Compound & Symmetry & System & Method & net magnetization [μB/atom] \\
\hline
cubic Co1 Hf1 Mn1 Nb1(110) surface & F$\bar{4}$3m & 4.3 Å thick & TASK & 0.72 \\
monoclinic Na2 S3 U1(010) surface & C2/m & 17.8 Å thick & DFT-PBEsol & 0.33 \\